Simulation summary

Crystal, Symmetry, Case, Theory, Remark, Result
Cd5PbS5Te, No. 156, -, HSE, -, V/N 28.6 Å^3/atom
TiZnBi, I4/mmm, -, DFT-LDA, doubtful: it includes the strain energy of another functional's geometry, enthalpy of formation -0.19 eV/atom
Zr3Pt2NiSi3, No. 44, same cell size and shape as Ti3Pt2NiSi3, SCAN, -, me* 0.94 m0
C6H5IN2, No. 2, -, r2SCAN+D3(BJ), doubtful, orientationally averaged effective hole mass (harmonic average) 3.416 m0